Crystal  System  Functional  Remark  Mixing energy relative to isostructural SnSe2 and SnS2 sheets [meV atom⁻¹]
Sn3SeS5  freestanding sheet  PBEsol  doubtful: the cell and its end members may not have kept one structure  2.640
ordered SnSe0.75S1.25  freestanding sheet  RPBE+D3  doubtful: it includes the strain energy of another functional's geometry  5.909
SnSeS  sheet  PBE+D3(BJ)  doubtful: it includes the strain energy of another functional's geometry  3.098
Sn3Se5S  freestanding sheet  PBEsol  doubtful: the cell and its end members may not have kept one structure  2.659